Formula  Space group  Method  Electronic mean free path ℓ at T = 300 K [nm]
hexagonal LaYbIn4  P-6m2  phonons alone in PBEsol, at 300 K  4.6
CsRh2P2  I4/mmm  phonons alone in r2SCAN, at 300 K  13.6
hexagonal YCuSn  P63mc  phonons alone in r2SCAN, at 300 K  33.5
hexagonal YZnSi  P-6m2  phonons alone in PBEsol, at 300 K  7.3
cubic AuCdSn  F-43m  phonons alone in PBEsol, at 300 K  16.7
tetragonal CaCuSbF  P4/nmm  phonons alone in PBEsol, at 300 K  6.1
Li2Al5H  R-3m  phonons alone in PBEsol, at 300 K  13.1
Hf2SnC  R-3m  phonons alone in PBEsol, at 300 K  6.1